Simulation summary

At the DFT-PBEsol level, a neutral Te-on-Cd antisite in PbCdSeTe [R3m] (28-atom cell, from the pure elements) (remark: doubtful: it includes the strain energy of another functional's geometry) shows a formation energy of 1.65 eV.
At the DFT-PBEsol level, a neutral Y vacancy in LaYAl2O6 [R32] (40-atom cell, from the pure elements) (remark: doubtful: it includes the strain energy of another functional's geometry) shows a formation energy of 12.16 eV.
At the DFT (LDA) level, a neutral H vacancy (VH) (12-fold site) in Sr₂H₃I [P-3m1] (vs. pure elements, 24 atoms/cell) (remark: doubtful: it includes the strain energy of another functional's geometry) shows a formation energy of 1.11 eV.
According to SevenNet-l3i5 (machine-learned potential), a neutral Sb vacancy (site 2 of 2) in GeSb2S4 [R3m] (28-atom cell, from the pure elements) (remark: doubtful: it includes the strain energy of another functional's geometry) has a formation energy of 0.43 eV.
According to DFT-PBEsol, a neutral native C interstitial (Cᵢ) in Mn₃W₃C [Fd-3m] (vs. pure elements, 28 atoms/cell) has a formation energy of 1.52 eV.
At the PET-OMat-S (machine-learned potential) level, a neutral Pd vacancy (VPd) in PdHfSi [Pnma] (vs. pure elements, 24 atoms/cell) shows a formation energy of 2.64 eV.
According to SevenNet-l3i5 (machine-learned potential), a neutral Sc-on-Mg antisite defect (ScMg) in AlScMgO₄ [R3m] (vs. pure elements, 28 atoms/cell) has a formation energy of -0.16 eV.
According to DFT (LDA), a neutral C vacancy in CaC2 [I4/mmm] (48-atom cell, Ca-rich) (remark: doubtful: it includes the strain energy of another functional's geometry) has a formation energy of 3.36 eV.
At the DFT (LDA) level, a neutral Ga vacancy (VGa) in a sheet of GaS (36-atom supercell, S-rich conditions) (remark: doubtful: it includes the strain energy of another functional's geometry) shows a formation energy of 2.24 eV.
According to PET-OMat-S (machine-learned potential), a neutral H interstitial (Hᵢ) in rutile GeO₂ [P4₂/mnm] (24-atom supercell, Ge-rich conditions) has a formation energy of 0.90 eV.
At the DFT (LDA) level, a neutral Cu interstitial (Cuᵢ) in GeSi₅ [P-3m1] (48-atom supercell, Ge-rich conditions) (remark: doubtful: it includes the strain energy of another functional's geometry) shows a formation energy of 1.47 eV.
According to r²SCAN+rVV10, a neutral S vacancy (VS) in CrSBr [Pmmn] (vs. pure elements, 36 atoms/cell) (remark: doubtful) has a formation energy of 3.16 eV.
According to MACE-MPA-0 (machine-learned potential), a neutral Mg vacancy (VMg) in Zn₃MgO₄ [Pm] (vs. pure elements, 32 atoms/cell) has a formation energy of 6.70 eV.
At the DFT-PBEsol level, a neutral Ge-on-Sn antisite defect (GeSn) in SnSi₂Ge₃ [P3m1] (vs. pure elements, 24 atoms/cell) (remark: doubtful) shows a formation energy of -0.26 eV.
At the DFT-PBE level, a neutral Al-on-Ga antisite defect (AlGa) (next to 4 As) in Al₃Ga₂As₃Sb₂ [P1] (vs. pure elements, 30 atoms/cell) shows a formation energy of -0.28 eV.
According to DFT (r2SCAN), a neutral H interstitial (Hᵢ) in HfGe₅N₈ [I-4] (vs. pure elements, 28 atoms/cell) (remark: doubtful: it includes the strain energy of another functional's geometry) has a formation energy of 1.39 eV.
According to PET-OMAD-S (machine-learned potential), a neutral Ti-on-Nb antisite in HfTi2NbN4 [P-1] (32-atom cell, from the pure elements) has a formation energy of -1.40 eV.
At the PBEsol+D3 level, a neutral P vacancy (VP) in Ba₂PCl [R-3m] (vs. pure elements, 28 atoms/cell) (remark: doubtful: it includes the strain energy of another functional's geometry) shows a formation energy of 3.81 eV.
According to SCAN, a neutral Mo vacancy (VMo) (site 1 of 3) in Mo₃WS₆Se₂ [Cm] (vs. pure elements, 24 atoms/cell) (remark: doubtful: it includes the strain energy of another functional's geometry) has a formation energy of 5.81 eV.
At the DFT (r2SCAN) level, a neutral Ni-on-Pt antisite defect (NiPt) in Ni₂PtIrSi₄ [Pm] (vs. pure elements, 32 atoms/cell) (remark: doubtful: it includes the strain energy of another functional's geometry) shows a formation energy of 0.48 eV.
According to DFT (LDA), a neutral Al-on-As antisite defect (AlAs) in Al₂AsP [P-4m2] (vs. pure elements, 32 atoms/cell) has a formation energy of 3.96 eV.
According to r²SCAN+rVV10, a neutral Ru-on-Sb antisite defect (RuSb) in Ru₃Sb [Pm-3m] (32-atom supercell, Sb-rich conditions) (remark: doubtful: it includes the strain energy of another functional's geometry) has a formation energy of -2.12 eV.
According to r²SCAN+D3(BJ), a neutral Se vacancy (VSe) (site 3 of 4) in WSSe [Pm] (vs. pure elements, 24 atoms/cell) has a formation energy of 3.15 eV.
According to DFT (r2SCAN), a neutral O interstitial in CuMnSb [I-4m2] (24-atom cell, from the pure elements) (remark: doubtful: it includes the strain energy of another functional's geometry) has a formation energy of 0.29 eV.